Computed values

Compound; Space group; Case; Method; Remark; Result
amorphous In-Ga-Zn oxide (In:Ga:Zn = 3:2:1); -; "Ga atom (bonded to 4 O; 3.88 Å from the defect) at an O vacancy (charge +2; the missing O was bonded to 1 In, 1 Ga and 1 Zn; nearest metals In at 2.2 Å, Ga at 2.5 Å, Zn at 2.7 Å, Zn at 2.7 Å and In at 3.5 Å)"; LAK on r²SCAN geometries; "such values missed their lab check; a learned potential made the glass"; quadrupole interaction constant C_Q of the ⁷¹Ga nucleus -10.9 MHz
the aqueous cleavage of the Al-P bond of Al(OH)2(H2O)-PH2 (a cluster model of AlP) by H3PO4; -; 3 further explicit waters, etchant at 1 mol/L, a path on which the metal first binds the new group; PBE0-D3(BJ)/SMD//B3LYP-D4; "this method missed its lab check; in ωB97M-V/SMD it lies below a neighboring minimum, so is no barrier from that side; includes the metal's uptake of water; the metal may hold too few waters"; "Gibbs energy of activation for TS1 measured from the separated reactants (Al-O formation and H transfer, 25 °C) -5.9 kJ mol⁻¹; free energy at 25 °C of the second activated complex (3 hydrogen transfers) relative to the sum of the individual reactant free energies -7.9 kJ mol⁻¹; G(TS4) − G(separated reactants) for Al-P cleavage at 25 °C -85.1 kJ mol⁻¹"
GaP; F-43m, no. 216; Si substituting for Ga at the Ga core of a 90° Shockley partial, Burgers vector 1/6⟨112⟩, line along ⟨110⟩, glide plane (111), core structure: glide set, with the double-period reconstruction, one defect per 15.4 Å of line; HSE06 on r²SCAN geometries; "the same calculation in r2SCAN missed its lab check in Si; includes the potential of a charged line, which depends on the cell"; "E_b to the dislocation (E_b > 0 attractive), E_F − E_VBM = 0.75 eV 0.77 eV; E_b to the dislocation (E_b > 0 attractive), E_F − E_VBM = 1.72 eV 0.77 eV"
InGaZnO4; P2/m, no. 10; F interstitial defect paired with Zn-site Li (F_i–Li_Zn), ordered-cation model, N↑ − N↓ equivalent to 1 μB at q = -1 and 0 μB at q = -2; HISS; "the pair isn't bound at some charges; such values missed their lab check"; full width at half maximum of the emission band at 0 K for hole capture at charge -2 0.46 eV
HfZrO4; Pc; Mg on Hf's site next to a vacancy of O, polar orthorhombic phase, Hf and Zr in alternate (001) planes, charge +1, spin 1/2, on the O site with 2 Hf and 1 Zr at a mean 2.11 Å, about C1 symmetry, nucleus: Mg with 6 O at 2.06 to 2.31 Å, part of the defect, 2.21 Å from the atom with the most spin; HSE06; "this charge is never the stable one; the isotropic part lacks core polarization"; "principal value of A(²⁵Mg) with the lowest magnitude 1.14 MHz; intermediate-magnitude principal value of the ²⁵Mg hyperfine tensor 1.96 MHz; ²⁵Mg principal hyperfine coupling constant of largest magnitude 2.01 MHz"
2H-MoS2; -; Mo-site W paired with S-site C (WMo–CS), 2H polytype, at the measured lattice, charge 0, Cs symmetry, local vibrational mode: the 2nd highest of 3; r2SCAN; -; "proportion of the vibrational mode's kinetic energy localised on the carbon of the defect 0.93; kinetic energy fraction of the mode localized on the larger contributor of the 2 Mo neighbors at 2.02 Å from the defect C 0.03; fraction of the mode's kinetic energy on a Mo atom 2.02 Å from the defect's C atom (smaller fraction of 2 such atoms) 0.02; polar angle θ of the displacement relative to c (defect C) 86 degrees"
polar orthorhombic Hf0.5Zr0.5O2 (space group Pca2_1) with 6.25% of the cations replaced by Al and 3.12% of the anions replaced by H; -; cell and ions relaxed to zero stress, single Hf15Zr15Al2O62H2 SQS cell, single-domain state, 1 along the long axis, 3 along P measured from the fluorite phase; r2SCAN; not checked against measurements; "stiffness coefficient C44 84 GPa; stiffness coefficient C55 70 GPa; stiffness coefficient C66 109 GPa"
vertical stack of monolayer ZrS2 (top) and polar monolayer CuGaP2Se6 (bottom); -; √3×√3/1×1 supercell, twist angle 30°, polar layer strained to match, its polarization pointing toward ZrS2, which is on its Cu side; rev-vdW-DF2 with spin-orbit coupling; not checked against measurements; "valence band top relative to E_vac on the upper side, at the folded-zone Γ point of the supercell -5.686 eV; layer 1 contribution to the VBM (layers counted from the bottom) 99 %; layer 2 contribution to the VBM (layers counted from the bottom) 1 %; E_C − E_vac,top at M (supercell folded Brillouin zone) -5.494 eV; CBM weight on layer 1 from the bottom 3 %; CBM weight on layer 2 from the bottom 97 %"
Ru; P63/mmc, no. 194; ordered alloy with selenium at a site fraction x = 1/16 on the ruthenium sublattice, neutral Ru15Se cell of symmetry Pm, in tension along [0001], other stresses relaxed; r2SCAN; "run without spin, though a magnetic state lies lower at the highest stress; the cell distorts with no load, and only one orientation of that was followed"; "lateral strain ε_lat parallel to [2-1-10] at 1% axial extension -0.3 %; lateral strain ε_lat parallel to [2-1-10] at 2.5% axial extension -0.6 %; lateral strain ε_lat parallel to [2-1-10] at 5% axial extension -1.0 %; lateral strain ε_lat parallel to [2-1-10] at 7.5% axial extension -1.4 %; lateral strain ε_lat parallel to [2-1-10] at 8.8% axial extension -1.6 %; lateral strain ε_lat parallel to [2-1-10] at 10% axial extension -1.8 %"
gaseous PtOCl2; -; name: dichlorooxoplatinum; binary-encounter-Bethe (BEB) theory on Hartree-Fock orbitals with an ωB97M-V threshold; "not checked against measurements; its ionization threshold is unsure; a ground state's spin is unsure"; "total electron-impact ionization cross section at 12 eV 0.154 Å²; total electron-impact ionization cross section at 15 eV 1.20 Å²"
Al in place of Hf at the 180° domain wall on (010) in polar orthorhombic (Pca21) HfO2; -; with the tetragonal pattern kept and the polar layers in register, at -2% biaxial strain across the polar axis, charge -1, defect at (0, 0, 0) of the non-polar parent's cell, one defect per 52 Å² of wall; LDA on r²SCAN+rVV10 geometries; "not checked against measurements; the wall slides freely from some places; the wall is held partway through a step, so it depends on the defects' spacing; uncorrected for its images' field, which can attract the wall"; E_b to the domain wall (positive if attractive) 0.309 eV
amorphous oxide of In and Zn in the atomic ratio 5:1; -; "O atom (neighbours In at 2.08 Å (which has 5 O), In at 2.12 Å (5 O), In at 2.15 Å (6 O); 3.88 Å from the defect) at an O vacancy (charge 0; the missing O was bonded to 3 In; nearest metals In at 1.6 Å, In at 1.7 Å, In at 2.0 Å and In at 3.8 Å)"; LAK ΔSCF on r²SCAN geometries; "not checked against measurements; a learned potential made the glass"; core-electron binding energy shift ΔCEBE of O 1s from the O mean in the defect-free film -0.73 eV
amorphous In-Ga-Zn oxide (In:Ga:Zn = 2:3:1); -; "O atom (bonded to 2 Ga and 1 Zn; 2.85 Å from the defect) at an O vacancy (charge +2; the missing O was bonded to 1 In, 2 Ga and 1 Zn; nearest metals In at 2.0 Å, Ga at 2.0 Å, Zn at 2.2 Å, Ga at 2.4 Å and Ga at 3.4 Å)"; LAK on r²SCAN geometries; "such values missed their lab check; a learned potential made the glass; includes a lasting rearrangement of the glass"; ¹⁷O quadrupole coupling constant (C_Q) 4.39 MHz
interstitial H in the near-interface region of the Al2O3/In-terminated InAs(001) system; -; 4.5 Å into the amorphous Al2O3 from interface 2, the lower cation-terminated (001) face of InAs against Al2O3, bonded to 1 O at charge +1, bonded to 2 Al at charge -1, Fermi level at the VBM of InAs, against H2 molecules; r2SCAN; "one site in one model; includes a wider rearrangement of the stack; not converged with the cell's size; not checked against measurements"; formation energy (q = +1) -1.10 eV
zinc-blende GaAs; F-43m, no. 216; Ga-site Pd (PdGa), charge 0, spin 3/2, about Td symmetry, nucleus: Pd with 4 As at 2.45 to 2.46 Å, part of the defect and with the most spin; HSE06; the ground state is unsure; "atomic spin population (Voronoi partitioning) 0.883 electrons; s contribution to the site's PAW-sphere spin magnetisation -0.003 electrons; integrated p spin density inside the atomic PAW sphere 0.059 electrons; d-orbital spin population in the atom's PAW sphere 0.628 electrons"
near-interface Ga vacancy, HfO2 on (110) GaAs; -; 3.3 Å into GaAs from interface 2, lower (110) face of GaAs against HfO2, site bonded to 4 As; HSE06; "one site in one model; a metastable level; a broken-symmetry spin state; this method missed its lab check"; "E_T,vert(-1→-2) − E_V(GaAs) 0.66 eV; relaxation energy after the vertical transition from charge -1 to -2 0.33 eV; E_T,vert(-2→-1) − E_V(GaAs) 0.15 eV; relaxation energy after the vertical transition from charge -2 to -1 0.18 eV; total mass-weighted displacement, -1/-2 4.8 amu^½ Å"
TaN; P-62m; Na migration by the interstitial mechanism; RPBE on r²SCAN geometries; not checked against measurements; "migration energy in the (001) plane 1.30 eV; barrier to long-range 3D migration 1.52 eV"
bare Pnma-NiSi(010) (shortest cell edge along b); -; "surface Ni atom (bonded to 4 Si, and to O of the adsorbate; 0.1 Å above the adsorbate-free surface's top heavy atom) beside intact adsorbed Si(OEt)4, coverage = 0.44/nm2"; RPBE ΔSCF on r²SCAN+rVV10 geometries; "its lab check passed, but had no case like this; the thin slab distorts; the surface is metastable, as it has a lower form"; XPS chemical shift of Ni 2p3/2 from the substrate component -0.83 eV
monoclinic HfO2; -; vacancy on the O sublattice paired with Hf-site Ba (VO–BaHf), O site type: 3 × Hf at mean 2.08 Å, spin polarization 0 μB at q = +2 and 1 μB at q = +1; HISS; "one charge is never the lowest (negative U); such values missed their lab check"; reorganisation energy λ for q = +1, starting at the q = +2 equilibrium geometry 4.57 eV
2H-WS2; P63/mmc; Ta on W's site next to interstitial H, 2H polytype, at the measured lattice, charge 0, C2v symmetry; PBEsol; -; interatomic distance d_H–W from the defect H, averaged over 2 adjacent W atoms 1.837 Å
amorphous phase of In-Ga-Zn-O with 1:4:1 cation stoichiometry; -; Ga atom (bonded to 4 O at 1.83 to 1.89 Å), undefected host, quenched structure no. 7; r²SCAN with semicore states; "such values missed their lab check; a learned potential made the glass"; quadrupole interaction constant C_Q of the ⁷¹Ga nucleus 8.0 MHz
Zn_i in amorphous Zr2Al2O7; -; +2 charge state, Fermi level at the middle of the gap, averaged over supercells using the most stable site in each; PBEsol on r²SCAN geometries; "not checked against measurements; a learned potential made the glass"; "E_sol (ref. bulk Zn) -0.05 eV; insertion energy relative to an isolated Zn atom -1.63 eV"
Si(SiH3)2F-H + H2O (aqueous Si–H cleavage, NH3-assisted, Si cluster model); -; explicit solvation by 3 further H2O, 1 mol dm⁻³ etchant, by an associative mechanism; r²SCAN-D4/SMD//B3LYP-D4; this method missed its lab check; "ΔG(separated reactants → reactant complex) at 25 °C 21.5 kJ mol⁻¹; Gibbs energy of activation for TS1 measured from the separated reactants (Si-O formation and H transfer, 25 °C) 18.9 kJ mol⁻¹; G(adduct intermediate) − G(separated reactants) at 25 °C 13.9 kJ mol⁻¹; ΔG(TS2, Si–H cleavage + H transfer) vs. separated reactants at 25 °C 30.7 kJ mol⁻¹; ΔG of the product complex vs. separated reactants (25 °C) -75.5 kJ mol⁻¹"
Mg-substituted AlP (F-43m, 1.56% Mg occupancy on the Al site, 3.8×10²⁰ cm⁻³); -; periodic charge-neutral doping, pristine r2SCAN lattice constants, SOC not included; LAK on r²SCAN geometries; not checked against measurements; "ΔE_V on doping (host-core aligned) 0.072 eV; unfolded weight at the valence band edge E_v 82 %; Mg character at the top of the valence band 1.0 %; host-core-aligned shift of the conduction band minimum (CBM) with doping 0.025 eV; unfolded weight at the conduction band edge E_c 99 %; Mg contribution to the conduction band minimum 0.2 %"
intermediate species in the vapor-phase ligand exchange of TaHF4 with BH3 producing TaH2F3 and BH2F; -; S = 0, new bonds formed and old bonds not yet broken; PBE0-D3(BJ)//ωB97X-D3(BJ); not checked against measurements; relative enthalpy at 298 K (vs. separated reactants) -67.2 kJ mol⁻¹
HfO2 in the tetragonal P42/nmc phase with 6.25% aluminum and 3.12% molybdenum substitution on the cation sublattice; -; zero pressure, one Hf29Al2MoO64 SQS; r²SCAN+rVV10; the tetragonal cell is distorted, and is tetragonal only on average; cell volume divided by the number of cation sites 33.21 Å3
wurtzite GaN; P63mc; Fe on Ga's site next to Ge on Ga's site, charge +1, spin 5/2, about Cs symmetry, nucleus: Ga with 4 N at 1.94 to 1.95 Å, 3.19 Å from the atom with the most spin, mean of 2 alike; r²SCAN on HSE06 geometries; "the isotropic part lacks core polarization; in a test radical the isotropic part was over 25% off the all-electron value"; "isotropic hyperfine parameter a(⁶⁹Ga) 7.33 MHz; dipolar hyperfine coupling T(⁶⁹Ga) (A∥ = A_iso + 2T) 1.08 MHz"
low-cristobalite SiO2 (101) facet terminated by single silanols at 4.9/nm²; -; "C atom (in C2CoNO3; bonded to O and Co; one of 2 alike) of the adsorbed product of the step Co(CO)3(NO) → Co(CO)2(NO)* + CO, coverage = 0.61/nm2"; PBEsol ΔSCF on r²SCAN+rVV10 geometries; "not checked against measurements; the product may have lower forms"; change in carbon 1s binding energy from that of carbon bonded to oxygen and cobalt in Co(CO)3(NO) vapor -1.14 eV
monoclinic ZrO2; P21/c, no. 14; Zr-site Sc paired with O-site N (ScZr–NO), charge -1, spin 1/2, on the O site with 4 Zr at a mean 2.21 Å, about C1 symmetry, nucleus: N with 3 Zr at 2.15 to 2.21 Å and 1 Sc at 2.56 Å, part of the defect and with the most spin; r²SCAN on HSE06 geometries; "this charge is never the stable one; in a test radical the isotropic part was over 25% off the all-electron value"; "isotropic ¹⁴N hfcc 38.7 MHz; dipolar hyperfine coupling T of ¹⁴N (A∥ = A_iso + 2T) 35.3 MHz"
Nb on Ru's site in amorphous Ru46W28N26; -; mean over sites; r2SCAN; "not checked against measurements; a learned potential made the glass; only 2 sites gave a value"; substitution energy relative to bulk Nb and bulk Ru -1.31 eV
formation of Mo(CH3NCH2)(N(CH3)2)3* and H* from Mo(N(CH3)2)4* on the (321) surface of Mo with O preadsorbed at an areal density of 10.8 nm⁻²; -; surface cell area 1.67 nm²; optB88-vdW//rev-vdW-DF2; "the same calculation in rev-vdW-DF2 missed its lab check on clean surfaces' barriers; the layer rearranges into a higher form than its reference, and a lower one may exist"; "forward activation barrier from the adsorbed reactant 0.65 eV; transition-state energy referenced to the vapour-phase reactant -2.95 eV; transition-state energy relative to that on the clean surface, both referenced to the gas phase 0.79 eV"
an N vacancy with added F near the interface of Al2SiO5 on GaN(0001); -; 1.5 Å into the GaN from interface 1, the Ga face, (0001), of GaN against Al2SiO5; r2SCAN; "one site in one model; the defect moves or rebonds away from this site; includes a wider rearrangement of the stack; not checked against measurements"; "E_b(F) at constant q = +2 (vs. free F atom, E_b > 0 means bound) 4.26 eV; energy gain upon attaching an isolated fluorine atom with the electron chemical potential at the VBM of GaN 2.21 eV; E_b vs. free F atom (E_F = E_v + E_g/2 in GaN, > 0 if bound) 3.39 eV"